Computed values

Calculations on Eu2O2S (P-3m1) with GGA-PBEsol yield an energy to promote an f electron to empty band states (Hubbard-I limit) of 7.8 eV.